Task: estimate the r²SCAN result for LuNi5 in P6/mmm.
Answer: reflectance (λ = 450 nm) 60 %, reflectance (λ = 550 nm) 59 %, reflectance (λ = 633 nm) 61 % and reflectance (λ = 650 nm) 62 %

Task: estimate the r²SCAN result for NbV2Ru3 in P4/mmm.
Answer: reflectance (λ = 450 nm) 65 %, reflectance (λ = 550 nm) 63 %, reflectance (λ = 633 nm) 62 % and reflectance (λ = 650 nm) 61 %

Q: What does r²SCAN give for orthorhombic intermetallic La4Ni3Pt in Pmm2, no. 25?
A: The reflectance (λ = 450 nm) is 51 %, the reflectance (λ = 550 nm) is 56 %, the reflectance (λ = 633 nm) is 57 % and the reflectance (λ = 650 nm) is 57 %.

Task: estimate the r2SCAN+rVV10 result for monoclinic AgSnSe (silver tin selenide) in P21/c, no. 14.
Answer: reflectance (λ = 450 nm) 44 %, reflectance (λ = 550 nm) 42 %, reflectance (λ = 633 nm) 42 % and reflectance (λ = 650 nm) 42 %